Computed values

Crystal  Symmetry  System  Method  Remark  Result
Cu2HgSnS2Te2  C2  Zn at the Cu position (Zn(Cu)), 1 of 8 replaced  HSE  -  energy of substitution 0.1 eV
WMo2Te6  P-6m2  -  r2SCAN+rVV10  -  calculated max. energy gap near E_F 0.951 eV; calculated ε(lowest unoccupied) − ε(highest occupied) 0.951 eV
SrAl2Te4  Cccm  neutral Al on the Te site (Al(Te)) (site 2 of 2), simulation box of 28 atoms  optB88-vdW  -  calculated max. energy gap near E_F 0.311 eV; calculated ε(lowest unoccupied) − ε(highest occupied) 0.084 eV
Ti2Co3Al3  P4mm  Si at the Al position (Si(Al)) (12-fold site), 1 of 12 replaced  r²SCAN  -  energy of substitution -0.2 eV
Sc8Hf2Zr  P-1  Ti substituting for Sc (next to 2 Hf, 9 Sc and 1 Zr), 1 in 24  r²SCAN  -  near-Fermi-level density of states (DOS, window half-width ≈ 0.4 eV) 1.454 states/eV per atom
NiAs-type titanium monoselenide  -  Re at the Ti position (Re(Ti)), 1 of 18 replaced  optB88-vdW  -  near-Fermi-level density of states (DOS, window half-width ≈ 0.4 eV) 0.770 states/eV per atom
Cs2NaTiBr6  -  (110) slab, approximately 8 Å thick  GGA-PBEsol  -  maximum site-projected spin moment 0.858 μB
Ga3Al2BAs6  P3m1  neutral Ga-on-As antisite (site 5 of 6), 48-atom cell  r²SCAN  -  mean radial displacement of the defect's first coordination shell (positive outward) 0.004 Å; max. displacement of host atoms 0.082 Å
MgPbSnS3  P3m1  (11-20) surface plane, thickness t = 4.0 Å  GGA-PBEsol  -  electron affinity (EA) 2.9 eV
Au5InGe  P4/mmm  neutral missing In atom (v(In)), pure-element reservoirs, 28-atom supercell  LDA  doubtful: it includes the strain energy of another functional's geometry  ΔE_f 2.0 eV
HgTl2SnI4  C2/m  -  HSE  -  calculated E_gap 2.3 eV
Cd4HgSe2Te3  R3m  (010) surface, 9.0 Å film  GGA-PBEsol  -  ionisation energy 5.3 eV
YHBrI  R3m  ultrathin sheet, layer count 1  rev-vdW-DF2  -  heat of formation -1.6 eV atom⁻¹
Mg3BN3 (magnesium boron nitride)  P4/mmm  (110) surface plane, thickness t = 4.4 Å  LDA  -  ionisation energy 4.5 eV
Zr2Ta2MoC5  Imm2  (010) surface plane, thickness t = 6.8 Å  vdW-DF3-opt1  doubtful: it includes the strain energy of another functional's geometry  surface energy per unit area 1.8 J/m²
CrAu6In  P4/mmm  Co at the Cr position (Co(Cr)), 1 of 4 replaced  SevenNet-0 (machine-learned potential)  not the ground state  energy of substitution 0.5 eV